Relaxed structures from a DFT study of a vacancy of Zr next to interstitial H in ZrSiO4 (I41/amd)

They can include metastable forms, forms that only their symmetry keeps from distorting, and reference structures, such as a clean host or a free molecule. Many lattices were held, and may come from another functional. Learned potentials proposed many of the starting structures, and made any amorphous part.

A supercell with the defect (1 H, 64 O, 16 Si and 15 Zr atoms, charge -3), relaxed in r2SCAN:
96
Lattice="6.6228 6.6228 5.988 -6.6228 -6.6228 5.988 6.6228 -6.6228 -5.988" pbc="T T T"
O 6.62 -6.288 -4.728
Si 6.624 -4.99 -3.75
O 5.409 -4.969 -2.652
O 7.841 -4.977 -2.653
Zr 3.318 -4.955 -2.247
O 3.294 -9.492 -1.822
O 3.322 -7.057 -1.834
O 3.271 -2.899 -1.788
O 9.947 -2.893 -1.797
O 6.642 -2.879 -1.142
Zr 6.626 -4.961 -0.751
Si 3.3 -1.655 -0.758
Si 9.94 -1.654 -0.757
Si 3.307 -8.268 -0.731
O 2.093 -4.974 -0.328
O 4.531 -4.965 -0.317
O 4.593 -8.286 0.268
O 2.096 -1.666 0.338
O 4.525 -1.656 0.313
O 11.149 -1.671 0.331
O 8.721 -1.65 0.32
O 2.161 -8.228 0.372
Si 3.307 -4.963 0.747
Zr -0.002 -1.66 0.73
Zr 6.623 -1.652 0.759
O 0.005 -10.468 1.141
O 0.035 -6.175 1.176
O 6.623 -6.167 1.151
O -0.013 -3.784 1.171
O 6.624 -3.744 1.186
O 6.622 0.452 1.191
H 0.307 -7.106 1.273
O 3.318 -6.161 1.832
O 3.303 -3.739 1.809
O 3.307 0.435 1.814
O 9.944 0.432 1.814
Zr 3.211 -8.273 2.193
Si 6.622 1.683 2.243
Si 0.012 -4.955 2.276
Si 6.625 -4.969 2.254
Zr 3.321 -1.656 2.251
Zr 9.921 -1.657 2.253
O 5.401 -1.631 2.644
O 7.841 -1.631 2.644
O -1.228 -1.699 2.676
O 1.222 -1.701 2.678
O 1.297 -8.197 2.841
O -1.331 -8.246 2.889
O -1.218 -4.989 3.322
O 1.23 -4.973 3.332
O 5.383 -5.004 3.284
O 7.866 -5.003 3.284
O 5.389 1.721 3.289
O 7.855 1.718 3.289
Zr -3.338 -4.977 3.746
Zr 3.344 -4.973 3.748
Si -0.004 -1.672 3.74
Zr 3.306 1.663 3.741
Si -0.003 -8.273 3.752
Si 6.62 -1.634 3.762
O -3.359 -7.033 4.204
O 3.35 -7.036 4.199
O 3.32 -2.871 4.158
O 3.299 -0.436 4.152
O 6.622 -2.975 4.602
O 6.624 -0.301 4.63
O -0.009 -2.9 4.794
O -0.008 -0.432 4.785
O 6.625 3.759 4.802
O 0 -7.056 4.871
Zr 6.626 1.611 5.189
Zr 0.001 -4.976 5.255
Zr 6.625 -4.831 5.307
Si 3.302 -1.651 5.254
O -4.513 -4.976 5.658
O -2.085 -4.957 5.677
O 2.086 -4.959 5.679
O 4.515 -4.977 5.658
O 4.537 1.648 5.661
O 2.099 1.654 5.671
O 2.008 -1.661 6.24
O 4.443 -1.632 6.358
Si -3.312 -4.964 6.737
Si 3.313 -4.966 6.739
Si 3.323 1.658 6.736
Zr -0.003 -1.644 6.751
O -0.001 -3.743 7.143
O -3.31 -3.761 7.819
O 3.305 -3.766 7.822
O 3.306 0.46 7.82
O 3.323 2.883 7.798
Zr 3.42 -1.652 8.174
O 1.225 -1.635 8.648
O -1.229 -1.636 8.655
Si 0.002 -1.622 9.725
O 0.001 -0.419 10.822

A supercell with the defect (1 H, 64 O, 16 Si and 15 Zr atoms, charge -3), relaxed in HSE06:
96
Lattice="6.6228 6.6228 5.988 -6.6228 -6.6228 5.988 6.6228 -6.6228 -5.988" pbc="T T T"
O 6.621 -6.299 -4.726
Si 6.623 -5.004 -3.748
O 5.411 -4.972 -2.647
O 7.838 -4.979 -2.648
Zr 3.319 -4.954 -2.247
O 3.299 -9.491 -1.828
O 3.326 -7.061 -1.84
O 3.273 -2.899 -1.789
O 9.947 -2.892 -1.799
O 6.641 -2.876 -1.136
Zr 6.626 -4.961 -0.751
Si 3.3 -1.656 -0.757
Si 9.94 -1.655 -0.756
Si 3.321 -8.27 -0.734
O 2.096 -4.975 -0.334
O 4.527 -4.967 -0.321
O 4.603 -8.286 0.268
O 2.099 -1.667 0.342
O 4.522 -1.656 0.318
O 8.724 -1.65 0.324
O 11.145 -1.671 0.335
O 2.186 -8.231 0.377
Si 3.306 -4.963 0.746
Zr -0.002 -1.66 0.727
Zr 6.623 -1.651 0.759
O 0.004 -10.491 1.135
O 6.623 -6.162 1.146
O 0.039 -6.159 1.177
O -0.012 -3.781 1.168
O 6.624 -3.747 1.18
O 6.622 0.456 1.188
H 0.303 -7.087 1.287
O 3.316 -6.158 1.836
O 3.303 -3.742 1.811
O 3.305 0.439 1.818
O 9.945 0.435 1.818
Zr 3.209 -8.273 2.194
Zr 3.32 -1.657 2.25
Si 6.622 1.683 2.243
Si 6.625 -4.968 2.252
Si 0.012 -4.943 2.281
Zr 9.923 -1.658 2.252
O 5.404 -1.631 2.635
O 7.839 -1.631 2.636
O -1.226 -1.701 2.672
O 1.22 -1.703 2.675
O 1.298 -8.196 2.846
O -1.332 -8.244 2.894
O -1.215 -4.984 3.328
O 1.228 -4.968 3.338
O 5.384 -5.003 3.284
O 7.865 -5.002 3.284
O 5.391 1.721 3.292
O 7.852 1.719 3.293
Zr -3.34 -4.98 3.747
Zr 3.346 -4.976 3.748
Si -0.005 -1.673 3.739
Zr 3.305 1.663 3.741
Si -0.003 -8.271 3.758
Si 6.621 -1.633 3.755
O 3.296 -0.44 4.146
O -3.359 -7.035 4.203
O 3.351 -7.038 4.197
O 3.317 -2.87 4.152
O 6.622 -2.975 4.595
O 6.625 -0.298 4.622
O -0.01 -2.898 4.797
O -0.008 -0.433 4.785
O 6.625 3.761 4.804
O 0 -7.056 4.879
Si 3.288 -1.652 5.25
Zr 6.626 1.609 5.184
Zr 0.001 -4.973 5.259
Zr 6.624 -4.825 5.303
O -4.511 -4.974 5.653
O -2.089 -4.958 5.674
O 2.09 -4.959 5.677
O 4.512 -4.975 5.653
O 4.534 1.646 5.657
O 2.103 1.653 5.667
O 1.999 -1.661 6.238
O 4.42 -1.633 6.362
Si -3.313 -4.963 6.737
Si 3.314 -4.966 6.739
Si 3.324 1.657 6.736
Zr -0.003 -1.643 6.753
O -0.001 -3.747 7.14
O -3.312 -3.764 7.823
O 3.307 -3.769 7.826
O 3.309 0.462 7.824
O 3.323 2.88 7.801
Zr 3.424 -1.652 8.177
O 1.221 -1.635 8.645
O -1.225 -1.636 8.652
Si 0.002 -1.623 9.724
O 0.001 -0.423 10.825

A supercell with the defect (1 H, 64 O, 16 Si and 15 Zr atoms, charge -3), relaxed in PBEsol:
96
Lattice="6.6228 6.6228 5.988 -6.6228 -6.6228 5.988 6.6228 -6.6228 -5.988" pbc="T T T"
O 6.618 -6.294 -4.74
Si 6.623 -4.989 -3.755
O 5.406 -4.965 -2.643
O 7.843 -4.978 -2.645
Zr 3.319 -4.955 -2.247
O 3.288 -9.493 -1.829
O 3.321 -7.054 -1.844
O 3.259 -2.904 -1.796
O 9.941 -2.894 -1.81
O 6.652 -2.879 -1.134
Zr 6.627 -4.959 -0.752
Si 3.297 -1.655 -0.758
Si 9.938 -1.653 -0.757
Si 3.299 -8.266 -0.727
O 2.093 -4.975 -0.34
O 4.535 -4.963 -0.329
O 4.588 -8.287 0.285
O 4.527 -1.656 0.322
O 11.149 -1.672 0.341
O 8.717 -1.646 0.332
O 2.15 -8.216 0.388
O 2.093 -1.666 0.352
Si 3.309 -4.962 0.747
Zr -0.003 -1.664 0.732
Zr 6.622 -1.652 0.758
O 0.007 -10.465 1.124
O 6.622 -6.169 1.138
O 0.062 -6.184 1.169
O -0.018 -3.782 1.158
O 6.625 -3.742 1.174
O 6.621 0.449 1.181
H 0.432 -7.098 1.286
O 3.319 -6.162 1.844
O 3.303 -3.735 1.82
O 3.307 0.434 1.825
O 9.946 0.429 1.826
Zr 3.221 -8.271 2.2
Si 6.621 1.682 2.244
Si 0.017 -4.957 2.274
Si 6.626 -4.97 2.254
Zr 3.32 -1.655 2.251
Zr 9.919 -1.656 2.254
O 5.397 -1.632 2.631
O 7.842 -1.632 2.632
O -1.233 -1.7 2.664
O 1.223 -1.703 2.669
O 1.294 -8.18 2.822
O -1.351 -8.254 2.897
O -1.219 -4.993 3.33
O 1.235 -4.965 3.346
O 5.38 -5.011 3.293
O 7.87 -5.01 3.294
O 5.384 1.726 3.3
O 7.858 1.72 3.3
Zr -3.335 -4.976 3.746
Zr 3.343 -4.97 3.748
Si -0.008 -1.671 3.74
Zr 3.306 1.661 3.741
Si -0.006 -8.27 3.751
Si 6.619 -1.638 3.759
O 3.321 -2.873 4.148
O 3.299 -0.434 4.142
O -3.369 -7.028 4.194
O 3.35 -7.033 4.186
O 6.621 -2.99 4.599
O 6.623 -0.296 4.631
O -0.016 -2.9 4.808
O -0.013 -0.428 4.795
O 6.626 3.754 4.813
O -0.001 -7.051 4.881
Zr 6.631 1.61 5.19
Zr 0 -4.975 5.256
Zr 6.625 -4.846 5.301
Si 3.302 -1.651 5.257
O -4.517 -4.978 5.646
O 4.517 -4.979 5.646
O -2.083 -4.955 5.664
O 2.083 -4.958 5.669
O 4.542 1.646 5.652
O 2.098 1.654 5.659
O 2 -1.66 6.248
O 4.444 -1.633 6.373
Si -3.313 -4.962 6.737
Si 3.314 -4.966 6.739
Zr -0.007 -1.644 6.749
Si 3.324 1.658 6.736
O -0.002 -3.741 7.133
O -3.313 -3.756 7.829
O 3.302 -3.763 7.833
O 3.305 0.457 7.831
O 3.323 2.886 7.81
Zr 3.407 -1.652 8.178
O -1.233 -1.638 8.646
O 1.224 -1.636 8.636
Si 0.001 -1.624 9.725
O 0 -0.419 10.833

A supercell with the defect (1 H, 64 O, 16 Si and 15 Zr atoms, charge -3), relaxed in RPBE:
96
Lattice="6.6228 6.6228 5.988 -6.6228 -6.6228 5.988 6.6228 -6.6228 -5.988" pbc="T T T"
O 6.618 -6.279 -4.737
Si 6.623 -4.971 -3.758
O 5.402 -4.96 -2.654
O 7.846 -4.973 -2.656
Zr 3.318 -4.956 -2.247
O 3.287 -9.5 -1.82
O 3.318 -7.051 -1.832
O 3.262 -2.908 -1.788
O 9.942 -2.899 -1.801
O 6.652 -2.885 -1.145
Zr 6.625 -4.959 -0.754
Si 3.299 -1.656 -0.758
Si 9.938 -1.654 -0.757
Si 3.29 -8.269 -0.724
O 2.086 -4.978 -0.328
O 4.538 -4.963 -0.32
O 4.585 -8.288 0.277
O 2.09 -1.665 0.343
O 4.533 -1.658 0.314
O 11.154 -1.672 0.332
O 8.713 -1.647 0.324
O 2.126 -8.229 0.375
Si 3.308 -4.963 0.747
Zr -0.002 -1.658 0.729
Zr 6.623 -1.652 0.76
O 0.006 -10.429 1.139
O 6.622 -6.172 1.149
O 0.028 -6.205 1.176
O -0.016 -3.786 1.166
O 6.625 -3.736 1.184
O 6.621 0.445 1.189
H 0.386 -7.112 1.282
O 3.322 -6.169 1.833
O 3.303 -3.732 1.812
O 3.309 0.427 1.817
O 9.944 0.424 1.818
Zr 3.214 -8.275 2.192
Si 6.622 1.683 2.243
Si 0.013 -4.968 2.27
Si 6.625 -4.968 2.255
Zr 3.322 -1.657 2.255
Zr 9.919 -1.657 2.257
O 5.396 -1.631 2.646
O 7.846 -1.63 2.648
O -1.236 -1.698 2.672
O 1.228 -1.7 2.677
O 1.294 -8.191 2.818
O -1.34 -8.259 2.884
O -1.224 -4.994 3.321
O 1.238 -4.977 3.33
O 5.377 -5.004 3.287
O 7.873 -5.003 3.287
O 5.381 1.726 3.29
O 7.861 1.718 3.292
Si -0.003 -8.275 3.746
Zr -3.337 -4.977 3.746
Zr 3.345 -4.973 3.748
Si -0.006 -1.671 3.74
Zr 3.305 1.661 3.742
Si 6.62 -1.633 3.768
O -3.361 -7.027 4.201
O 3.349 -7.031 4.195
O 3.326 -2.878 4.16
O 3.306 -0.431 4.154
O 6.621 -2.976 4.617
O 6.622 -0.298 4.644
O -0.012 -2.905 4.798
O -0.011 -0.425 4.787
O 6.626 3.754 4.805
O 0 -7.051 4.867
Zr 6.626 1.61 5.191
Zr 0.001 -4.978 5.253
Zr 6.625 -4.83 5.311
Si 3.319 -1.653 5.261
O -4.521 -4.981 5.658
O -2.078 -4.957 5.674
O 2.079 -4.961 5.676
O 4.521 -4.98 5.658
O 4.543 1.648 5.66
O 2.091 1.653 5.668
O 2.013 -1.66 6.245
O 4.478 -1.636 6.362
Si -3.311 -4.965 6.737
Si 3.312 -4.968 6.739
Si 3.322 1.658 6.736
Zr -0.003 -1.643 6.751
O 0 -3.737 7.14
O -3.311 -3.755 7.819
O 3.301 -3.76 7.823
O 3.305 0.452 7.821
O 3.322 2.89 7.801
Zr 3.42 -1.653 8.171
O 1.231 -1.634 8.644
O -1.236 -1.637 8.653
Si 0.003 -1.62 9.724
O 0.001 -0.41 10.825
